Simulation summary

Y6SbAs2Se3 [C2/m] by r²SCAN+rVV10 => spectral reflectance R(λ) at 450 nm 29 %, spectral reflectance R(λ) at 550 nm 21 %, spectral reflectance R(λ) at 633 nm 16 %, spectral reflectance R(λ) at 650 nm 15 %
Mg2AgGa9 [P4/mmm] by DFT-r2SCAN => spectral reflectance R(λ) at 450 nm 85 %, spectral reflectance R(λ) at 550 nm 85 %, spectral reflectance R(λ) at 633 nm 89 %, spectral reflectance R(λ) at 650 nm 89 %
Sr2AuGa4Ge3 [P-4m2] by DFT-r2SCAN => spectral reflectance R(λ) at 450 nm 57 %, spectral reflectance R(λ) at 550 nm 60 %, spectral reflectance R(λ) at 633 nm 64 %, spectral reflectance R(λ) at 650 nm 63 %
orthorhombic BaNi2P4 by DFT-r2SCAN => spectral reflectance R(λ) at 450 nm 38 %, spectral reflectance R(λ) at 550 nm 40 %, spectral reflectance R(λ) at 633 nm 42 %, spectral reflectance R(λ) at 650 nm 42 %
LaPt3P [I4mm] by DFT-r2SCAN => spectral reflectance R(λ) at 450 nm 48 %, spectral reflectance R(λ) at 550 nm 37 %, spectral reflectance R(λ) at 633 nm 49 %, spectral reflectance R(λ) at 650 nm 52 %
Sr2Pd3In6 [P-62m] by DFT-r2SCAN => spectral reflectance R(λ) at 450 nm 54 %, spectral reflectance R(λ) at 550 nm 71 %, spectral reflectance R(λ) at 633 nm 71 %, spectral reflectance R(λ) at 650 nm 72 %
NpRhIr2B2 [Cmmm] by DFT-r2SCAN => spectral reflectance R(λ) at 450 nm 49 %, spectral reflectance R(λ) at 550 nm 53 %, spectral reflectance R(λ) at 633 nm 55 %, spectral reflectance R(λ) at 650 nm 55 %
TiTe2 [R-3m] by r²SCAN+rVV10 => spectral reflectance R(λ) at 450 nm 33 %, spectral reflectance R(λ) at 550 nm 33 %, spectral reflectance R(λ) at 633 nm 26 %, spectral reflectance R(λ) at 650 nm 26 %
Li2IrPdN [P4/mmm] by DFT-r2SCAN => spectral reflectance R(λ) at 450 nm 60 %, spectral reflectance R(λ) at 550 nm 62 %, spectral reflectance R(λ) at 633 nm 54 %, spectral reflectance R(λ) at 650 nm 52 %
Ba3Cu2 [P4/mbm] by DFT-r2SCAN => spectral reflectance R(λ) at 450 nm 45 %, spectral reflectance R(λ) at 550 nm 56 %, spectral reflectance R(λ) at 633 nm 57 %, spectral reflectance R(λ) at 650 nm 58 %
CaPdZn [C2/m] by DFT-r2SCAN => spectral reflectance R(λ) at 450 nm 54 %, spectral reflectance R(λ) at 550 nm 66 %, spectral reflectance R(λ) at 633 nm 68 %, spectral reflectance R(λ) at 650 nm 68 %
La2RuRh3Ge4 [P-4m2] by DFT-r2SCAN => spectral reflectance R(λ) at 450 nm 44 %, spectral reflectance R(λ) at 550 nm 45 %, spectral reflectance R(λ) at 633 nm 45 %, spectral reflectance R(λ) at 650 nm 45 %